Q: What does r2SCAN+SOC give for Hf3C2N (space group #164) (remark: doubtful: it includes the strain energy of another functional's geometry)?
A: The ΔHf is -1.46 eV atom⁻¹.

Q: What does vdW-DF give for Y2Ag2ZrTiS8 (space group #12) (remark: doubtful: it includes the strain energy of another functional's geometry)?
A: The ΔHf is -1.58 eV atom⁻¹.

Q: What does r²SCAN give for the Ti-Rh-Zn-Cu compound Ti2Rh2ZnCu (space group #12)?
A: The ΔHf is -0.56 eV atom⁻¹.

Q: What does GGA-PBEsol give for magnesium mercury selenide (MgHgSe2) (space group #8)?
A: The ΔHf is -0.69 eV atom⁻¹.

Q: What does PET-MAD-S 1.6 (machine-learned potential) give for SiN (space group Pnnm)?
A: The ΔHf is -0.97 eV atom⁻¹.

Q: What does PBEsol+D3(BJ) give for K2SBrCl5 (space group #107)?
A: The ΔHf is -1.39 eV atom⁻¹.

Q: What does vdW-DF give for ZnAl2Se4 (zinc aluminum selenide) (space group #227)?
A: The ΔHf is -0.86 eV atom⁻¹.

Q: What does GGA-PBEsol give for CoPtNi3Cu2Al7 (space group #38)?
A: The ΔHf is -0.58 eV atom⁻¹.

Task: estimate the PBEsol+D3(BJ) result for In3Se2S2 (space group #12) (remark: doubtful: it includes the strain energy of another functional's geometry).
Answer: ΔHf -0.57 eV atom⁻¹

Task: estimate the GGA-PBEsol result for yttrium scandium aluminum oxide (YSc3Al4O12) (space group #6).
Answer: ΔHf -3.37 eV atom⁻¹

Task: estimate the SCAN+rVV10 result for CaMg2S3 (space group Immm) (remark: doubtful: it includes the strain energy of another functional's geometry).
Answer: ΔHf -1.96 eV atom⁻¹

Task: estimate the r2SCAN+D3(BJ) result for titanium tin sulfide (Ti2SnS6) (space group #162).
Answer: ΔHf -1.18 eV atom⁻¹

Experimentally, WO3 (P21/c) has a formation enthalpy of -843.4 kJ/mol.
Task: estimate the HSE result for monoclinic tungsten(VI) oxide (space group #14) (remark: doubtful: it includes the strain energy of another functional's geometry).
Answer: ΔHf -2.12 eV atom⁻¹

Q: What does r²SCAN give for strontium magnesium iridium oxide (SrMgIrO6) (space group #149)?
A: The ΔHf is -1.62 eV atom⁻¹.

Task: estimate the r²SCAN result for Zn2OS (space group #122).
Answer: ΔHf -1.25 eV atom⁻¹

Task: estimate the GGA-PBEsol result for CsGeBiBr6 (space group #149).
Answer: ΔHf -1.08 eV atom⁻¹

Q: What does LDA give for Cs2AgPbBr5Cl (space group I4mm)?
A: The ΔHf is -1.45 eV atom⁻¹.

Q: What does MACE-MPA-0 (machine-learned potential) give for Ba2SiSe2S2 (space group #11)?
A: The ΔHf is -1.53 eV atom⁻¹.

Q: What does rev-vdW-DF2 give for WRu5Si4 (space group P4/mmm)?
A: The ΔHf is -0.45 eV atom⁻¹.

Task: estimate the SOGGA result for chromium hafnium carbide (Cr2Hf2C3) (space group #160) (remark: doubtful: it includes the strain energy of another functional's geometry).
Answer: ΔHf -0.41 eV atom⁻¹

Q: What does r²SCAN give for CuAg3Cd2Si2S4Te4 (space group #5)?
A: The ΔHf is -0.36 eV atom⁻¹.

Q: What does BLYP give for Ti2Nb3N5 (space group C2/m) (remark: doubtful: it includes the strain energy of another functional's geometry)?
A: The ΔHf is -1.42 eV atom⁻¹.

Task: estimate the vdW-DF3-opt2 result for a sheet of AuHS (space group Aem2) (1 layer).
Answer: ΔHf -0.08 eV atom⁻¹

Task: estimate the MS1 result for molybdenum ruthenium silicide (MoRu3Si2) (space group #123) (remark: doubtful: it includes the strain energy of another functional's geometry).
Answer: ΔHf -0.46 eV atom⁻¹